First-principles data

According to HISS, the (001) CmAs surface (Fm3̄m, No. 225) (5.8 Å thick) has a density of states N(E) averaged over approximately EF ± 0.2 eV of 0.059 states/eV per atom, a spin polarisation near the Fermi level of 84.71 % and a largest single-site spin moment (m_max) of 6.834 Bohr magnetons.
At the SCAN+rVV10 level, InGeTe₃ (P3̄1m, No. 162) (remark: doubtful) shows an orientationally averaged effective hole mass (harmonic average) of 0.268 m_e.
According to PBEsol+D3(BJ), the (112̄0) CdAlSbS surface (R3m, No. 160) (4.3 Å thick) has an electron affinity χ of 3.2 eV.
At the LDA level, a freestanding sheet of AsNbO₄ (P1̄, No. 2) (2L) shows an electron affinity χ of 3.7 eV.
According to r²SCAN, Ba₂Mg₆Sn₃ intermetallic (P31m, No. 157) has a density of states N(E) averaged over approximately EF ± 0.4 eV of 0.337 states/eV per atom.
According to r²SCAN, a slab model of the (100) surface of calcium cobalt arsenide CaCo₄As₂ (≈14-Å-thick layer with the outermost As substituted by P, indices in the ordered crystal's lattice basis) (remark: doubtful) has a WF of 4.6 eV.
According to r²SCAN+SOC, the (112̄0) surface of lithium thallium gallium fluoride LiTl₂GaF₆ (P3̄m1, No. 164) (8.8 Å thick) (remark: doubtful: it includes the strain energy of another functional's geometry) has a surface formation energy of 0.1 J/m2.
According to PBEsol, LaHfRh₂ intermetallic (P4/mmm, No. 123) (remark: without LO-TO splitting) has a highest optical phonon frequency at Γ of 169 1/cm.
At the HSE06 level, the (001) surface of Mn₂Zn₅ intermetallic (C2/c, No. 15) (10.2 Å thick) (remark: not the ground state; doubtful: it includes the strain energy of another functional's geometry) shows a surface formation energy of 1.2 J/m2.
According to r²SCAN, neutral Bi on the Zr site in Hf₃Zr₃ZnBi₂ intermetallic (P31m, No. 157) (simulation box of 27 atoms) has an average outward displacement of the defect's nearest neighbors of 0.042 Å and a largest host-atom relaxation distance of 0.233 Å.
According to BEEF-vdW, Ir₃Cu₂ intermetallic (R3̄m, No. 166) has a density of states N(E) averaged over approximately EF ± 0.2 eV of 0.960 states/eV per atom.
According to PBEsol, BaSrMgSi₂O₇ (P2₁, No. 4) has a Ba₂MgSi₂O₇–Sr₂MgSi₂O₇ mixing energy (P4̄21m endmembers as reference) of 1.127 meV/atom.
According to r²SCAN, substitutional Ni on the Zn site in chalcopyrite zinc tin arsenide (I4̄2d, No. 122) (on 1 of 8 sublattice sites) has a substitution energy E_sub of 1.0 eV.
According to MS1, H₄MnO₂Br₂ (C2/m, No. 12) (remark: not the ground state) has a largest single-site spin moment (m_max) of 4.564 Bohr magnetons.
At the HSE06 level, a neutral Ni vacancy in hafnium nickel boride HfNi₂B₂ (I4/mmm, No. 139) (simulation box of 25 atoms) shows a density of states N(E) averaged over approximately EF ± 0.4 eV of 0.344 states/eV per atom.
According to r²SCAN, LaFe₄Al₈ intermetallic (I4/mmm, No. 139) has a lattice constant a of 8.889 Å and a unit-cell parameter c of 5.012 Å. In experiments on LaFe4Al8 (I4/mmm), a = 8.82 Å (ThMn12 type, X-ray diffraction).
At the PET-MAD-S 1.6 (machine-learned potential) level, substitutional Pb on the In site in AuAg₂In intermetallic (P4/mmm, No. 123) (on 1 of 8 sublattice sites) shows a substitution energy E_sub of 0.6 eV.
According to rMS-RPBEl, substitutional Te on the Cl site in CN₅H₄Cl (Cc, No. 9) (on 1 of 4 sublattice sites) has a net spin magnetization integrated over the cell of 1 Bohr magnetons and a largest single-site spin moment (m_max) of 0.265 Bohr magnetons.
At the HSE06 level, Sn2GeSi9 (Pmm2) shows a calculated largest energy gap near the Fermi level of 0.521 eV and a calculated HOMO-LUMO energy gap ΔEHL of 0.521 eV.
According to HISS, the (110) surface of rubidium chromium hydride Rb₃CrH₆ (Fm3̄m, No. 225) (9.3 Å thick) has a VBM depth below vacuum of 5.4 eV.
At the MACE-MPA-0 (machine-learned potential) level, Mg4PdAl (I422) shows a shear modulus (VRH average) of 20.96 GPa, an E_VRH of 56.05 GPa, an elastic stiffness coefficient c11 of 73.52 GPa, an elastic stiffness coefficient c12 of 59.86 GPa, an elastic stiffness coefficient c13 of 36.43 GPa and an elastic stiffness coefficient c33 of 103.5 GPa.
At the r²SCAN level, CdPbS2 (C2/m) shows a shear modulus (VRH average) of 28.33 GPa, an E_VRH of 74.19 GPa, a Poisson's ratio (Voigt–Reuss–Hill average) of 0.309, a longitudinal wave velocity of the polycrystalline aggregate of 3.886 km s⁻¹, a S-wave velocity of the polycrystalline material of 2.043 km s⁻¹ and a θD from elastic constants of 237.6 K.
According to HSE06, substitutional Ta on the Ga site in chalcopyrite silver gallium sulfide (on 1 of 10 sublattice sites) has a substitution energy E_sub of 1.7 eV.
At the LDA level, a sheet of TeS2 (C2) (4 layers) shows an electron affinity χ of 4.3 eV.
At the SevenNet-0 (machine-learned potential) level, a neutral Sc vacancy (site 3 of 5) in ordered Sc₀.₈₇₅Al₀.₁₂₅N (P2/m, No. 10) (32-atom supercell, elemental reference states) shows a formation enthalpy of 8.5 eV.
According to LDA, HfVS₂Se₂ (Pm, No. 6) has a total magnetic moment per atom of 0.2 μ_B/atom.
According to LDA, Sr2Ca2MgIn3 (R3m) (remark: doubtful: it includes the strain energy of another functional's geometry) has an enthalpy of formation of -0.5 eV per atom.
At the TM level, a neutral P vacancy in FePSe (P2₁/c, No. 14) (48-atom supercell, elemental reference states) (remark: doubtful: it includes the strain energy of another functional's geometry) shows a formation enthalpy of -0.8 eV.
According to PET-OMat-S (machine-learned potential), the (010) surface of cesium thallium arsenide Cs₂TlAs (P2₁/m, No. 11) (9.9 Å thick) has a surface formation energy of 0.2 J/m2.
According to HSE06, Ti₃Nb intermetallic (Amm2, No. 38) (remark: doubtful: it includes the strain energy of another functional's geometry) has an enthalpy of formation of 0.1 eV per atom.
At the PET-OMat-S (machine-learned potential) level, Pd₃Au₃Ag intermetallic (P6₃/m, No. 176) shows a shear modulus (VRH average) of 35.63 GPa, an E_VRH of 98.46 GPa, an elastic stiffness coefficient c11 of 194.7 GPa, an elastic stiffness coefficient c12 of 122.3 GPa, an elastic stiffness coefficient c13 of 99.40 GPa and an elastic stiffness coefficient c33 of 214.7 GPa.
According to HSE06, neutral Mo on the Se site (next to 2 Mo and 1 W) in a sheet of tungsten molybdenum selenide WMo₂Se₆ (simulation box of 27 atoms) (remark: doubtful) has a VBM depth below vacuum of 4.9 eV.